DFT results

formula	space group	case	measured	functional	remark	result
Hf3B4	Immm	-	-	PBEsol	-	E_f -0.9 eV atom⁻¹
Co3 Ga1 Mg2	#166	ε_biax = -1% in the (0001) plane	-	PBEsol	without LO-TO splitting	highest Γ-point phonon frequency 352 cm-1
Ge1 Mg2 P4 Sn1	#82	-	-	r²SCAN	-	mean atomic volume 24 A^3/atom
SnSe2 (tin diselenide)	#43	-	SnSe2 (P-3m1): formation enthalpy -0.4308 eV/atom (298 K)	AM05	doubtful: it includes the strain energy of another functional's geometry	E_f -0.3 eV atom⁻¹